Calculated properties

When Ta at the Hf position in HfZrO4 (space group Pc, no. 7) (polar orthorhombic phase, Hf and Zr in alternate (001) planes, charge -1, spin 1, about C1 symmetry, nucleus: Zr with 7 O at 2.05 to 2.33 Å, 3.36 Å from the atom with the most spin) is calculated with r2SCAN on HSE06 geometries (remark: hardly checked against measurements for such a metal; the isotropic part lacks core polarization; in a test radical the isotropic part was over 25% off the all-electron value), the ⁹¹Zr dipolar hyperfine term T (A∥ = a_iso + 2T) is -0.51 MHz.
We ran HSE06 on Ag at the Zr position in baddeleyite (ZrO2) (charge -2, spin 1/2, about C1 symmetry, nucleus: Zr with 7 O at 1.99 to 2.28 Å, 3.71 Å from the atom with the most spin) (remark: hardly checked against measurements for such a metal; the isotropic part lacks core polarization) and found that its ⁹¹Zr dipolar hyperfine term T (A∥ = a_iso + 2T) is -1.28 MHz.